First-principles data

Task: estimate the PBEsol result for trigonal MoNa2F6 (space group P-31m).
Answer: E_f -2.61 eV atom⁻¹

Task: estimate the SevenNet-l3i5 (machine-learned potential) result for orthorhombic Ga4InSb5 (space group Imm2).
Answer: E_f -0.13 eV atom⁻¹